First-principles data

crystal & space group & case & theory & remark & result \\
\hline
MgCl$_2$(10$\bar{1}$4) slab & - & reaction Mg* + 2 Cl* + en(g) → Mg vacancy + MgCl2(en)(g) (en = ethylenediamine) at a top Mg atom (originally bonded to 5 Cl), in-plane supercell area: 1.56 nm2 & r2SCAN+rVV10 & not checked against measurements & overall reaction energy per removed atom 1.06 eV \\
tetragonal P1 Pt5 Zn1 & P4/mmm & r²SCAN geometry & LAK + Boltzmann transport with a constant mean free path & the same calculation in r2SCAN missed its lab check & effective carrier density derived from the magnitude of the averaged Hall coefficient at 295 K 1.50 ×10²² cm⁻³; Hall mobility per nanometre of carrier mean free path (T = 295 K) 2.80 cm²/Vs \\
pair of neutral P and Ag atoms in vacuum & - & lowest-energy state found, μ > 0 for Ag(δ+) polarity & scalar-relativistic r2SCAN & - & μ at 1.2 Å separation 0.24 D; μ at 1.3 Å separation 0.68 D; μ at 1.4 Å separation 1.08 D; μ at 1.5 Å separation 1.45 D; μ at 1.6 Å separation 1.80 D; μ at 1.8 Å separation 2.34 D \\
Si(100)-(2×1), with one H on each dimer atom & - & surface Si atom (bonded to H and 2 Si, and to O of the adsorbate; 0.1 Å above the adsorbate-free surface's top heavy atom) beside reacted CF3COOH (inserted into a surface Si-Si bond), coverage 0.85 per nm² & r2SCAN on r2SCAN+rVV10 geometries & other products may be lower & ground-state partial charge on Si from Bader analysis 1.39 e; q$_{Bader}$(Si) with the core hole (hole charge included) 0.44 e \\
cubic In$_2$O$_3$ & - & zinc-for-indium substitution (Zn$_\text{In}$), charge 0, spin 1/2, on the In site with 6 O at a mean 2.19 Å, about C2 symmetry, nucleus: In with 6 O at 2.12 to 2.24 Å, 4.93 Å from the atom with the most spin, mean of 2 alike & DD-PBE0 on HSE06 geometries & a lower, rearranged state exists; the isotropic part lacks core polarization & isotropic part of the ¹¹⁵In hyperfine interaction -15.2 MHz; ¹¹⁵In dipolar hyperfine coupling T (A∥ = A$_{iso}$ + 2T) 0.57 MHz \\
amorphous In-Ga-Zn oxide (In:Ga:Zn = 1:3:6) & - & O atom (bonded to 3 Zn; 3.04 Å from the defect) at an O vacancy (charge +2; the missing O was bonded to 2 Ga and 2 Zn; nearest metals Zn at 2.4 Å, Ga at 2.4 Å, Zn at 2.5 Å, Ga at 3.0 Å and Zn at 3.1 Å) & LAK on r2SCAN geometries & such values missed their lab check; a learned potential made the glass & C_Q(¹⁷O) 4.66 MHz \\
Hf$_{0.5}$Zr$_{0.5}$O$_2$:Ni (Pca2₁, 9.38% cation-site substitution, 4.69% of O sites vacant for charge balance) & - & zero external stress, one Zr$_{15}$Hf$_{14}$Ni$_3$O$_{61}$ SQS supercell, one domain, index 1 for the long axis and 3 for the polar axis, pointing along P relative to fluorite & r2SCAN+rVV10 & not checked against measurements & elastic modulus C44 66 GPa; elastic modulus C55 68 GPa; elastic modulus C66 90 GPa \\
gas-phase reaction HfCpCl3 + Si(OH)(CH3)(OSiH3)2 → Hf(OSi(CH3)(OSiH3)2)CpCl2 + HCl & - & second reactant: a molecular model of a silanol beside a methyl; surface modeled: a low-k organosilicate & transition-state theory with Eckart tunneling on ωB97M-V//ωB97X-D3(BJ) & not checked against measurements; overstated, as the saddle lies below the reactants & log₁₀ of the rate coefficient in cm³ molecule⁻¹ s⁻¹ at 100 °C in the high-pressure limit -16.9; log₁₀ of the rate coefficient in cm³ molecule⁻¹ s⁻¹ at 200 °C in the high-pressure limit -17.1; log₁₀ of the rate coefficient in cm³ molecule⁻¹ s⁻¹ at 300 °C in the high-pressure limit -17.2; log₁₀ of the rate coefficient in cm³ molecule⁻¹ s⁻¹ at 400 °C in the high-pressure limit -17.3 \\
gas-phase reaction Ga(vinyl)3 → GaH(vinyl)2 + C2H2 & - & - & ωB97M-V//PBE0-D3(BJ) & not checked against measurements & molar enthalpy of reaction, Δ_rH_m, at 298 K 167.7 kJ mol⁻¹; free energy change ΔG for the reaction at 298 K, 1 bar 125 kJ mol⁻¹; free energy change ΔG for the reaction at 500 K, 1 bar 94 kJ mol⁻¹; free energy change ΔG for the reaction at 700 K, 1 bar 63 kJ mol⁻¹ \\
LaF$_3$(0001) slab & - & ligand transfer F* + Al(CH3)3 → CH3* + AlF(CH3)2, which hands CH3 to a top La atom (originally bonded to 9 F), in-plane supercell area: 1.33 nm2 & transition-state theory on r2SCAN+rVV10 & this method missed its lab check on barriers; a higher saddle may lie on the way; a lower path may exist; the products lie above the transition state & log10 of the reaction rate per free site (s⁻¹) from the gas at 1 Torr and 350 °C -2.1; log10 of the rate constant (s⁻¹) from the adsorbed state at 150 °C -7.2; log10 of the rate constant (s⁻¹) from the adsorbed state at 250 °C -3.5; log10 of the rate constant (s⁻¹) from the adsorbed state at 350 °C -1.0 \\
Ag substituting for Al at the Σ5 (310)[001] symmetric tilt grain boundary in NiAl with the CsCl structure & - & 1 solute atom per 0.78 nm² & RPBE & not checked against measurements & free-surface minus interface segregation energy per solute atom (Rice-Wang, negative = embrittling), with the most stable site on either fracture surface -0.61 eV \\
gaseous Co(tBu-dad) & - & name: (1,4-di-tert-butyl-1,4-diazabutadiene)cobalt & r2SCAN-D4//ωB97X-D3(BJ) & not checked against measurements; a ground state's spin is unsure; not a one-electron transition, so may not be a spectrum's first strong band & EA (vertical) 0.77 eV \\
gaseous MnH2 & - & name: manganese dihydride & binary-encounter-Bethe (BEB) theory on Hartree-Fock orbitals with an ωB97M-V threshold & not checked against measurements; Hartree-Fock's electronic state may differ from DFT's & peak electron-impact total ionization cross section (TICS) 4.58 Å²; electron energy at the ionization cross section maximum 62 eV \\
pair of neutral He and Sb atoms in vacuum & - & best candidate found for the electronic ground state & scalar-relativistic r2SCAN & - & ε$_{HOMO}$(R = 1.4 Å) -4.60 eV; ε$_{HOMO}$(R = 1.5 Å) -4.54 eV; ε$_{HOMO}$(R = 1.6 Å) -4.49 eV; ε$_{HOMO}$(R = 1.8 Å) -4.45 eV; ε$_{HOMO}$(R = 2 Å) -4.52 eV; ε$_{HOMO}$(R = 2.2 Å) -4.97 eV \\
gas-phase ion-pair formation e⁻ + As(SiMe3)Cl2 → AsCl2⁻ + SiMe3⁺ + e⁻ & - & - & PBE0-D3(BJ)//ωB97X-D3(BJ) & not checked against measurements; a ground state's spin is unsure & reaction threshold energy from thermochemistry at 0 K 7.27 eV \\
bare amorphous InGaZnO$_4$ substrate & - & Cl atom (bonded to Si, and to Zn of the surface) of intact adsorbed SiMe3Cl, coverage = 0.86/nm2 & PBEsol ΔSCF on r2SCAN+rVV10 geometries & its lab check passed, but had no case like this; one small patch, and a learned potential made the glass; at best metastable, as a reacted form is lower & Cl 2p3/2 BE (vs. E$_{vac}$ of the adsorbate-free surface, one-point calibration to experiment) 206.06 eV \\
polar dissociation of an isolated SiBr$_2$I$_2$ molecule to SiBrI$_2$⁺ and Br⁻ by electron impact & - & - & CCSD(T)//ωB97X-D3(BJ) & not checked against measurements & reaction threshold energy from thermochemistry at 0 K 7.66 eV \\
the gas-phase dissociation WF5(SH)⁻ → WF4(SH)⁻ + F & - & - & ωB97M-V//ωB97X-D3(BJ) & not checked against measurements; a ground state's spin is unsure & E$_{diss}$ at 0 K 5.41 eV \\
4H-SiC & - & boron–phosphorus complex (B$_\text{C}$–P$_\text{Si}$), energetically preferred configuration in each charge state & DFT-HSE06 & not checked against measurements & relaxation volume in charge state 0 2.3 Å3; slope of the defect formation energy versus biaxial strain in the (001) plane (tensile positive) for charge state 0 -59 meV/%; strain coefficient of the formation energy for uniaxial stress along [100], tension positive, charge state q = 0 -23 meV/% \\
Ti2CN & I41/amd & interstitial Ag, an ordered alloy & RPBE on r2SCAN geometries & not checked against measurements; it pushes an atom of C off its site & solution energy of Ag relative to bulk Ag 10.16 eV \\
O$_2$* dissociation to 2 O* on Si-terminated tetragonal MoSi$_2$(112) in the presence of preadsorbed oxygen (12.1 atoms/nm²) & - & periodic surface cell of 1.24 square nanometres & harmonic transition-state theory on rev-vdW-DF2 & this method missed its lab check on clean surfaces' barriers; the surface itself rearranges; the layer rearranges into a higher form than its reference, and a lower one may exist; the layer has a lower arrangement that the search missed; may include a further rebuilding of the surface; the path may rise further; only an estimate, as no saddle converged & log10 k$_b$ (s⁻¹ per site, unit coverages) at 300 °C -22.1 \\
C dangling bond back-bonded to three Si atoms near the SiO$_2$/4H-SiC(1$\bar{1}$00) interface & - & 0.2 Å into the 4H-SiC from interface 1, total charge 0, reaction: C• + H2 → C-H + H & DFT-r2SCAN & one path at one site in one model; the same calculation in HSE06 missed its lab check & ΔE‡ (forward) 0.51 eV; activation energy for the reverse reaction, E$_a$,r 0.39 eV; reaction energy, ΔE 0.12 eV \\
borosilicate glass with an atomic ratio B:Si = 4:15 (modeled as Si$_{30}$B$_8$O$_{72}$) & - & reaction Si-O + HF → Si-F + H-O of one molecule with one Si-O bond, site selected as typical, Si–O distance 1.61 Å, first shell of 4 O for the attacked Si and 2 Si for the leaving O, Si–O–Si = 148° & PBE0-D3(BJ) on r2SCAN+rVV10 geometries & the same calculation in r2SCAN+rVV10 missed its lab check on reaction energies; the glass is a bond-switching model & reaction energy relative to the gas-phase molecule and the pristine glass (negative = exothermic) 0.42 eV \\
AlHF adsorbed on the Ir (111) facet & - & - & r2SCAN+rVV10//rev-vdW-DF2 & the same calculation in rev-vdW-DF2 missed its lab check; a bond is so stretched that an adsorbate may be little more than its pieces & E$_{form}$ (ref. Al(s), HF(g)) -4.30 eV \\